DFT results

With rVV10, we obtain for Au on the Sb site (AuSb) (next to 6 Se) in rhombohedral Sb2Se2Te [R3m] (sublattice concentration 1/14) a substitution energy of 1.47 eV.
Calculations on Ta on the Te site (TaTe) in hexagonal tellurium trioxide (TeO3) [P6_322] (sublattice concentration 1/12) with DFT (LDA) (remark: doubtful: it includes the strain energy of another functional's geometry) yield a substitution energy of -5.36 eV.
Calculations on hexagonal Ni3Rh [P6_3/mmc] with DFT-r2SCAN yield a magnetic moment of 0.84 μB/atom.
With DFT (LDA), we obtain for Sc3PdGa5 [P31m] a density of states within about 0.4 eV of the Fermi level of 0.306 states/eV per atom.
Calculations on orthorhombic Mg2SSe [Pmn2_1] with DFT-HSE06 yield a volume of 24.3 Å³/atom.
With DFT-PBEsol, we obtain for Na5HCl2F2 [C2/m] a volume of 16.6 Å³/atom.
With DFT-HSE06, we obtain for a (010)-oriented surface of monoclinic ZnHgS2 [Cm] (film 7.9 angstroms in thickness) a surface energy of 0.29 J/m2.
Calculations on a (110)-oriented surface of cubic CaNaP [F-43m] (film 19.0 angstroms in thickness) with sX-LDA yield an electron affinity of 2.69 eV.
Calculations on triclinic Mg3Y2Ge2 [P-1] with DFT-r2SCAN yield a lattice constant a of 4.253 Å, a lattice constant b of 5.717 Å, a lattice constant c of 7.084 Å, a density of 4.151 g/cm³, a mean distance to the nearest neighbour of 2.777 Å and a mean distance from Ge to its nearest neighbour of 2.562 Å.
With DFT-r2SCAN, we obtain for a (110) film of MgScRhPd (about 11 Å thick) a density of states within about 0.2 eV of the Fermi level of 0.457 states/eV per atom.
Calculations on a (010)-oriented surface of orthorhombic ZnCd4S5 [Imm2] (film 10.2 angstroms in thickness) with DFT-PBEsol yield a calculated band gap of 1.64 eV.
Calculations on the (001) surface of Zr2Sn [Pnma] (13.7 Å film) with DFT-HSE06 yield a density of states within about 0.2 eV of the Fermi level of 0.601 states/eV per atom.
Calculations on the (010) surface of Pt2GeBi [Pbcm] (3.6 Å film) with DFT-PBEsol yield a surface energy of 0.85 J/m2.
Calculations on rhombohedral GaTi3O6 [R3] with optB88-vdW yield a density of states within about 0.4 eV of the Fermi level of 0.530 states/eV per atom, a spin polarisation near the Fermi level of 34.87 % and a largest spin moment on one atom of 0.979 μB.
With DFT-r2SCAN, we obtain for the neutral C self-interstitial (C_i) in tetragonal HfTiCN [P4/mmm] (relative to the pure elements, supercell of 32 atoms) a formation energy of 3.96 eV.
With DFT-r2SCAN, we obtain for Yb3Si5 [P31m] (remark: doubtful) a density of states within about 0.4 eV of the Fermi level of 4.165 states/eV per atom.
With SOGGA, we obtain for a neutral Pt-on-Au antisite (PtAu) (site 1 of 2) in tetragonal Au2PtY [I-4m2] (relative to the pure elements, supercell of 36 atoms) (remark: doubtful: it includes the strain energy of another functional's geometry) a formation energy of -0.37 eV.
With rMGGAC, we obtain for Se on the N site (SeN) (next to 3 Nb and 3 Ta) in hexagonal Nb3Ta2CN4 [P-6m2] (sublattice concentration 1/16) a density of states within about 0.4 eV of the Fermi level of 0.261 states/eV per atom.
Calculations on Si substituting for Ge in Zr4Ru7Ge6 [Im-3m] (1 in 12) with DFT-HSE06 yield a density of states within about 0.4 eV of the Fermi level of 0.208 states/eV per atom.
Calculations on N on the O site (NO) in a sheet of H2P2ZrO6 (sublattice concentration 1/18) with DFT-HSE06 yield a substitution energy of 5.32 eV.
Calculations on orthorhombic magnesium silicide (Mg2Si) [Pnma] with r²SCAN+SOC yield a density of states within about 0.4 eV of the Fermi level of 0.169 states/eV per atom.
Calculations on Hg substituting for Ga (next to 5 Ga, 1 Sn and 6 Ti) in Ti4Ga5Sn [P4/m] (1 in 15) with AM05 yield a density of states within about 0.4 eV of the Fermi level of 0.582 states/eV per atom.
Calculations on a (110)-oriented surface of tetragonal Nb2TiCN2 [I4/mmm] (film 6.5 angstroms in thickness) with rev-vdW-DF2 yield a density of states within about 0.2 eV of the Fermi level of 0.473 states/eV per atom.
Calculations on a (110)-oriented surface of monoclinic Cu7Rh3 [C2/m] (film 7.0 angstroms in thickness) with r²SCAN+D3(BJ)-ATM yield a density of states within about 0.2 eV of the Fermi level of 0.975 states/eV per atom.
With DFT (LDA), we obtain for Te on the P site (TeP) in triclinic Ir8BaP4 [P-1] (sublattice concentration 1/8) (remark: doubtful: it includes the strain energy of another functional's geometry) a substitution energy of 3.10 eV.
With r²SCAN+rVV10, we obtain for Co on the Ge site (CoGe) in stannite copper zinc germanium sulfide [I-42m] (sublattice concentration 1/4) (remark: doubtful: the moment doesn't fit the electron count, so bands are partly filled on this k-mesh) a net spin moment of the cell of 2.111 μB and a largest spin moment on one atom of 2.115 μB.
With optB88-vdW, we obtain for a (010)-oriented film of TiScGe4 (with a thickness of about 9 Å, orientation given in the ordered crystal's own axes) a calculated band gap of 0.00 eV.
With DFT-PBEsol, we obtain for orthorhombic PtLaSi2 [Cmcm] a formation energy of -1.09 eV/atom.
Calculations on a (100)-oriented surface of tetragonal AlIn4P5 [I-4m2] (film 4.1 angstroms in thickness) with DFT-r2SCAN yield a surface energy of 0.63 J/m2.
With HISS, we obtain for the (001) surface of Zr2TiO6 [P42/mnm] (14.1 Å film) (remark: doubtful: it includes the strain energy of another functional's geometry) a surface energy of 2.20 J/m2.
With DFT-HSE06, we obtain for a (001)-oriented surface of cubic Al12V [Im-3] (film 3.8 angstroms in thickness) a magnetic moment of 0.29 μB/atom.
Calculations on Al substituting for Mg in MgIn7 [Fm-3m] (1 in 4) with DFT-r2SCAN yield a lattice constant a of 9.314 Å, a mean distance from the doped site to its 12 nearest neighbours of 3.276 Å and a change in volume per atom of -0.164 %.